First-principles data

β-Ga2O3 (C2/m), Ga vacancy, octahedral Ga site, -3 charge state, free-carrier scattering neglected, defect concentration 1×10²⁰ cm⁻³ | r²SCAN + T-matrix and Boltzmann transport (remark: this method missed its lab check on dopants that give free carriers; the defect's scattering is probably a little low; a lower structure may have been missed; this charge state may not be the stable one) | mean phonon-defect scattering rate τ⁻¹ at a frequency of 1.5 THz: 6.8 ns⁻¹ | mean phonon-defect scattering rate τ⁻¹ at a frequency of 2 THz: 26 ns⁻¹ | mean phonon-defect scattering rate τ⁻¹ at a frequency of 3 THz: 120 ns⁻¹ | mean phonon-defect scattering rate τ⁻¹ at a frequency of 4 THz: 130 ns⁻¹ | mean phonon-defect scattering rate τ⁻¹ at a frequency of 6 THz: 150 ns⁻¹
diamond cubic Si (Fd-3m), Fe on Si's site, charge -1, 1 unpaired electron, no free-carrier scattering, 1e20 defects/cm³ | HSE06 (partly with r²SCAN force constants) + T-matrix and Boltzmann transport (remark: the same calculation in r2SCAN missed its lab check on dopants that give free carriers; leaves out scattering by the defect's spin or reorientation; rough, as its electronic state depends on the k-points) | mean phonon-defect scattering rate τ⁻¹ at a frequency of 1 THz: 7.1 ns⁻¹ | mean phonon-defect scattering rate τ⁻¹ at a frequency of 1.5 THz: 150 ns⁻¹ | mean phonon-defect scattering rate τ⁻¹ at a frequency of 2 THz: 610 ns⁻¹ | mean phonon-defect scattering rate τ⁻¹ at a frequency of 3 THz: 140 ns⁻¹ | mean phonon-defect scattering rate τ⁻¹ at a frequency of 4 THz: 160 ns⁻¹ | mean phonon-defect scattering rate τ⁻¹ at a frequency of 6 THz: 120 ns⁻¹
cubic GaAs, Ge at the Ga position, q = +1, defect density 1×10²⁰ cm⁻³, without phonon-carrier scattering | HSE06 (partly with r²SCAN force constants) + T-matrix and Boltzmann transport (remark: the same calculation in r2SCAN missed its lab check on dopants that give free carriers; the defect's scattering is probably a little low) | mean phonon-defect scattering rate τ⁻¹ at a frequency of 0.5 THz: 0.00094 ns⁻¹ | mean phonon-defect scattering rate τ⁻¹ at a frequency of 1 THz: 0.017 ns⁻¹ | mean phonon-defect scattering rate τ⁻¹ at a frequency of 1.5 THz: 0.14 ns⁻¹ | mean phonon-defect scattering rate τ⁻¹ at a frequency of 2 THz: 1.9 ns⁻¹ | mean phonon-defect scattering rate τ⁻¹ at a frequency of 3 THz: 5.7 ns⁻¹ | mean phonon-defect scattering rate τ⁻¹ at a frequency of 4 THz: 0.82 ns⁻¹
zinc-blende Ge0.5Si0.5, Au at the Si position, ordered approximant, net defect charge -1 e, 1×10²⁶ defects/m³, e-ph scattering omitted | r²SCAN + T-matrix and Boltzmann transport (remark: this method missed its lab check on dopants that give free carriers; rough, as its electronic state depends on the k-points; the real, disordered material conducts heat much less well; sensitive to a small gap between the defect's levels) | mean phonon-defect scattering rate τ⁻¹ at a frequency of 0.5 THz: 0.20 ns⁻¹ | mean phonon-defect scattering rate τ⁻¹ at a frequency of 1 THz: 6.1 ns⁻¹ | mean phonon-defect scattering rate τ⁻¹ at a frequency of 1.5 THz: 360 ns⁻¹ | mean phonon-defect scattering rate τ⁻¹ at a frequency of 2 THz: 200 ns⁻¹ | mean phonon-defect scattering rate τ⁻¹ at a frequency of 3 THz: 110 ns⁻¹ | mean phonon-defect scattering rate τ⁻¹ at a frequency of 4 THz: 92 ns⁻¹
3C-SiC (F-43m), Zn on C's site, charge +1, 3 unpaired electrons, no free-carrier scattering, 1e20 defects/cm³ | r²SCAN + T-matrix and Boltzmann transport (remark: this method missed its lab check on dopants that give free carriers; the defect's scattering is probably a little low; leaves out scattering by the defect's spin or reorientation) | mean phonon-defect scattering rate τ⁻¹ at a frequency of 2 THz: 0.60 ns⁻¹ | mean phonon-defect scattering rate τ⁻¹ at a frequency of 3 THz: 7.6 ns⁻¹ | mean phonon-defect scattering rate τ⁻¹ at a frequency of 4 THz: 410 ns⁻¹ | mean phonon-defect scattering rate τ⁻¹ at a frequency of 6 THz: 59 ns⁻¹ | mean phonon-defect scattering rate τ⁻¹ at a frequency of 8 THz: 110 ns⁻¹ | mean phonon-defect scattering rate τ⁻¹ at a frequency of 12 THz: 120 ns⁻¹
wurtzite ZnO (P63mc), Ta on Zn's site, charge +3, no free-carrier scattering, 1e20 defects/cm³ | PBEsol (partly with r²SCAN force constants) + T-matrix and Boltzmann transport (remark: the same calculation in r2SCAN missed its lab check on dopants that give free carriers; the defect's scattering is probably a little low) | mean phonon-defect scattering rate τ⁻¹ at a frequency of 1.5 THz: 77 ns⁻¹ | mean phonon-defect scattering rate τ⁻¹ at a frequency of 2 THz: 45 ns⁻¹ | mean phonon-defect scattering rate τ⁻¹ at a frequency of 3 THz: 110 ns⁻¹ | mean phonon-defect scattering rate τ⁻¹ at a frequency of 4 THz: 100 ns⁻¹
diamond (C), substitutional Li, q = +1, spin moment 2 μB, Li relaxed off-site, defect density 1e20 cm⁻³, without phonon-carrier scattering | PBEsol (partly with r²SCAN force constants) + T-matrix and Boltzmann transport (remark: the same calculation in r2SCAN missed its lab check on dopants that give free carriers; leaves out scattering by the defect's spin or reorientation; from a small supercell, whose images affect the defect strongly; rough, as a distortion around the defect is nearly unstable) | mean phonon-defect scattering rate τ⁻¹ at a frequency of 4 THz: 0.80 ns⁻¹ | mean phonon-defect scattering rate τ⁻¹ at a frequency of 6 THz: 5.4 ns⁻¹ | mean phonon-defect scattering rate τ⁻¹ at a frequency of 8 THz: 27 ns⁻¹ | mean phonon-defect scattering rate τ⁻¹ at a frequency of 12 THz: 250 ns⁻¹ | mean phonon-defect scattering rate τ⁻¹ at a frequency of 16 THz: 150 ns⁻¹ | mean phonon-defect scattering rate τ⁻¹ at a frequency of 24 THz: 110 ns⁻¹
Ga1 In1 O4 Zn1 (R3m), F at the O position, ordered model, O site with 1 Ga and 3 Zn neighbors, q = +1, defect density 1e20 cm⁻³, without phonon-carrier scattering | r²SCAN + T-matrix and Boltzmann transport (remark: this method missed its lab check on dopants that give free carriers; the defect's scattering is probably a little low; the real, disordered material conducts heat much less well) | mean phonon-defect scattering rate τ⁻¹ at a frequency of 0.5 THz: 0.013 ns⁻¹ | mean phonon-defect scattering rate τ⁻¹ at a frequency of 1 THz: 0.29 ns⁻¹ | mean phonon-defect scattering rate τ⁻¹ at a frequency of 1.5 THz: 2.9 ns⁻¹ | mean phonon-defect scattering rate τ⁻¹ at a frequency of 2 THz: 45 ns⁻¹ | mean phonon-defect scattering rate τ⁻¹ at a frequency of 3 THz: 34 ns⁻¹ | mean phonon-defect scattering rate τ⁻¹ at a frequency of 4 THz: 39 ns⁻¹
BN (F-43m), interstitial H, charge -1, no free-carrier scattering, 1e20 defects/cm³ | HSE06 (partly with r²SCAN force constants) + T-matrix and Boltzmann transport (remark: the same calculation in r2SCAN missed its lab check on dopants that give free carriers; the defect's scattering is probably a little low) | mean phonon-defect scattering rate τ⁻¹ at a frequency of 3 THz: 0.15 ns⁻¹ | mean phonon-defect scattering rate τ⁻¹ at a frequency of 4 THz: 0.51 ns⁻¹ | mean phonon-defect scattering rate τ⁻¹ at a frequency of 6 THz: 3.6 ns⁻¹ | mean phonon-defect scattering rate τ⁻¹ at a frequency of 8 THz: 22 ns⁻¹ | mean phonon-defect scattering rate τ⁻¹ at a frequency of 12 THz: 170 ns⁻¹ | mean phonon-defect scattering rate τ⁻¹ at a frequency of 16 THz: 100 ns⁻¹
zinc-blende InP (F-43m), I at the P position, q = +2, defect density 1×10²⁰ cm⁻³, without phonon-carrier scattering | PBEsol (partly with r²SCAN force constants) + T-matrix and Boltzmann transport (remark: the same calculation in r2SCAN missed its lab check on dopants that give free carriers; the defect's scattering is probably a little low) | mean phonon-defect scattering rate τ⁻¹ at a frequency of 0.5 THz: 0.15 ns⁻¹ | mean phonon-defect scattering rate τ⁻¹ at a frequency of 1 THz: 8.6 ns⁻¹ | mean phonon-defect scattering rate τ⁻¹ at a frequency of 1.5 THz: 93 ns⁻¹ | mean phonon-defect scattering rate τ⁻¹ at a frequency of 2 THz: 59 ns⁻¹ | mean phonon-defect scattering rate τ⁻¹ at a frequency of 3 THz: 210 ns⁻¹
alpha-Ge, substitutional Al, q = -1, defect density 1×10²⁰ cm⁻³, without phonon-carrier scattering | r²SCAN + T-matrix and Boltzmann transport (remark: this method missed its lab check on dopants that give free carriers) | mean phonon-defect scattering rate τ⁻¹ at a frequency of 0.5 THz: 0.010 ns⁻¹ | mean phonon-defect scattering rate τ⁻¹ at a frequency of 1 THz: 0.17 ns⁻¹ | mean phonon-defect scattering rate τ⁻¹ at a frequency of 1.5 THz: 1.2 ns⁻¹ | mean phonon-defect scattering rate τ⁻¹ at a frequency of 2 THz: 9.7 ns⁻¹ | mean phonon-defect scattering rate τ⁻¹ at a frequency of 3 THz: 17 ns⁻¹ | mean phonon-defect scattering rate τ⁻¹ at a frequency of 4 THz: 8.5 ns⁻¹
β-Si3N4, vanadium at the Si position, charge state -1, 2 unpaired electrons, free-carrier scattering neglected, defect concentration 1 × 10²⁰ cm⁻³ | r²SCAN + T-matrix and Boltzmann transport (remark: this method missed its lab check on dopants that give free carriers; the defect's scattering is probably a little low; leaves out scattering by the defect's spin or reorientation; this method makes the pure crystal's conductivity far too high) | mean phonon-defect scattering rate τ⁻¹ at a frequency of 2 THz: 1.2 ns⁻¹ | mean phonon-defect scattering rate τ⁻¹ at a frequency of 3 THz: 21 ns⁻¹ | mean phonon-defect scattering rate τ⁻¹ at a frequency of 4 THz: 67 ns⁻¹ | mean phonon-defect scattering rate τ⁻¹ at a frequency of 6 THz: 210 ns⁻¹ | mean phonon-defect scattering rate τ⁻¹ at a frequency of 8 THz: 170 ns⁻¹ | mean phonon-defect scattering rate τ⁻¹ at a frequency of 12 THz: 120 ns⁻¹
zinc-blende AlP (F-43m), Co on Al's site, charge -1, 3 unpaired electrons, no free-carrier scattering, 1e20 defects/cm³ | r²SCAN + T-matrix and Boltzmann transport (remark: this method missed its lab check on dopants that give free carriers; the defect's scattering is probably a little low; leaves out scattering by the defect's spin or reorientation) | mean phonon-defect scattering rate τ⁻¹ at a frequency of 1 THz: 0.070 ns⁻¹ | mean phonon-defect scattering rate τ⁻¹ at a frequency of 1.5 THz: 0.42 ns⁻¹ | mean phonon-defect scattering rate τ⁻¹ at a frequency of 2 THz: 1.8 ns⁻¹ | mean phonon-defect scattering rate τ⁻¹ at a frequency of 3 THz: 24 ns⁻¹ | mean phonon-defect scattering rate τ⁻¹ at a frequency of 4 THz: 60 ns⁻¹ | mean phonon-defect scattering rate τ⁻¹ at a frequency of 6 THz: 50 ns⁻¹
zinc-blende GaP (F-43m), H on P's site, neutral, H relaxed off the site, like an interstitial beside a vacancy, 1e20 defects/cm³ | r²SCAN + T-matrix and Boltzmann transport (remark: this method missed its lab check) | mean phonon-defect scattering rate τ⁻¹ at a frequency of 0.5 THz: 0.039 ns⁻¹ | mean phonon-defect scattering rate τ⁻¹ at a frequency of 1 THz: 0.75 ns⁻¹ | mean phonon-defect scattering rate τ⁻¹ at a frequency of 1.5 THz: 5.8 ns⁻¹ | mean phonon-defect scattering rate τ⁻¹ at a frequency of 2 THz: 58 ns⁻¹ | mean phonon-defect scattering rate τ⁻¹ at a frequency of 3 THz: 74 ns⁻¹
wurtzite AlN (P63mc), Bi on Al's site, charge +2, no free-carrier scattering, 1e20 defects/cm³ | HSE06 (partly with r²SCAN force constants) + T-matrix and Boltzmann transport (remark: the same calculation in r2SCAN missed its lab check on dopants that give free carriers; the defect's scattering is probably a little low; from a small supercell, whose images affect the defect strongly) | mean phonon-defect scattering rate τ⁻¹ at a frequency of 2 THz: 16 ns⁻¹ | mean phonon-defect scattering rate τ⁻¹ at a frequency of 3 THz: 650 ns⁻¹ | mean phonon-defect scattering rate τ⁻¹ at a frequency of 4 THz: 230 ns⁻¹ | mean phonon-defect scattering rate τ⁻¹ at a frequency of 6 THz: 72 ns⁻¹ | mean phonon-defect scattering rate τ⁻¹ at a frequency of 8 THz: 110 ns⁻¹ | mean phonon-defect scattering rate τ⁻¹ at a frequency of 12 THz: 110 ns⁻¹
α-Al2O3 (R-3c), Rh on Al's site, neutral, 1e20 defects/cm³ | PBEsol (partly with r²SCAN force constants) + T-matrix and Boltzmann transport (remark: the same calculation in r2SCAN missed its lab check) | mean phonon-defect scattering rate τ⁻¹ at a frequency of 2 THz: 0.95 ns⁻¹ | mean phonon-defect scattering rate τ⁻¹ at a frequency of 3 THz: 5.8 ns⁻¹ | mean phonon-defect scattering rate τ⁻¹ at a frequency of 4 THz: 24 ns⁻¹ | mean phonon-defect scattering rate τ⁻¹ at a frequency of 6 THz: 140 ns⁻¹ | mean phonon-defect scattering rate τ⁻¹ at a frequency of 8 THz: 97 ns⁻¹ | mean phonon-defect scattering rate τ⁻¹ at a frequency of 12 THz: 89 ns⁻¹